DFT results

Crystal & Space group & Method & Mean free path of electrons at 300 K in r2SCAN [nm] \\
\hline
ScTi2N3 & P-3m1, trigonal & phonons alone in r²SCAN, at 300 K & 4.8 \\
ordered BaMg1.5Cd0.5 & R-3m, rhombohedral & phonons alone in r²SCAN, at 300 K & 2.2 \\
D019 YAl3 & P63/mmc & phonons alone in r²SCAN, at 300 K & 12.5 \\
Li3PtH3 & P4/mmm, tetragonal & phonons alone in r²SCAN, at 300 K & 37.8 \\
iridium ditelluride & C2/m, monoclinic & phonons alone in r²SCAN, at 300 K & 19.9 \\
MgZnSi & F-43m, cubic & phonons alone in r²SCAN, at 300 K & 13.7 \\
Hf2CN & R-3m, rhombohedral & phonons alone in r²SCAN, at 300 K & 9.9 \\
Ti4MoRuB4 & P4/m, tetragonal & phonons alone in r²SCAN, at 300 K & 14.6 \\